According to harmonic transition-state theory on RPBE//rev-vdW-DF2, the reaction Rh(cod)(Cp)* + H* → Rh(cod)* + CpH* on Rh(111) precovered with 5.1 H per nm² (1.57 nm² cell, cod: 1,5-cyclooctadiene) (remark: the path may rise further; a lower path may have been missed; only an estimate, as no saddle converged; may be too fast, as any rise to the separated fragments isn't counted) has a log10 of the site-normalized forward rate constant in s⁻¹ at unit coverages, 200 °C of 6.0, a log10 of the site-normalized forward rate constant in s⁻¹ at unit coverages, 300 °C of 7.2 and a log10 of the site-normalized forward rate constant in s⁻¹ at unit coverages, 400 °C of 8.1.
According to harmonic transition-state theory on RPBE//rev-vdW-DF2, the reaction Ru(tmm)* + O* → Ru* + CH2C(CH2)CH2O* on Ru(10-11) (tmm: trimethylenemethane) (remark: the saddle is only one stage's, and another may be higher; DFT didn't follow the whole path) has a log10 of the site-normalized forward rate constant in s⁻¹ at unit coverages, 200 °C of -9.8, a log10 of the site-normalized forward rate constant in s⁻¹ at unit coverages, 300 °C of -5.7, a log10 of the site-normalized forward rate constant in s⁻¹ at unit coverages, 400 °C of -2.8 and a log10 of the backward rate constant in site⁻¹ s⁻¹ at 300 °C and unit coverages of 4.9.
At the harmonic transition-state theory on RPBE//rev-vdW-DF2 level, O–P bond cleavage in adsorbed PO on Mo(321), leaving O* and P* shows a log10 of the forward rate constant in s⁻¹ at 200 °C of 12.8, a log10 of the forward rate constant in s⁻¹ at 300 °C of 12.8, a log10 of the forward rate constant in s⁻¹ at 400 °C of 12.8 and a log10 of the backward rate constant in site⁻¹ s⁻¹ at 300 °C and unit coverages of 0.6.
At the harmonic transition-state theory on r²SCAN+rVV10//rev-vdW-DF2 level, scission of surface-bound CH2CH into surface-bound CH2 and CH on Ir(111) (remark: the same calculation in rev-vdW-DF2 missed its lab check on barriers) shows a log10 of the forward rate constant in s⁻¹ at 200 °C of 1.9, a log10 of the forward rate constant in s⁻¹ at 300 °C of 3.9, a log10 of the forward rate constant in s⁻¹ at 400 °C of 5.4 and a log10 of the backward rate constant in site⁻¹ s⁻¹ at 300 °C and unit coverages of 0.1.